* Ni2AuSn4 in R-3m, Li substituting for Au, 1 in 4: r2SCAN N(E) within ~0.4 eV of EF 0.353 states/eV per atom
* AgCuZn₂ in I4̄m2, no. 119, neutral Cu antisite on the Ag site, 36-atom cell: HSE06 N(E) within ~0.4 eV of EF 0.178 states/eV per atom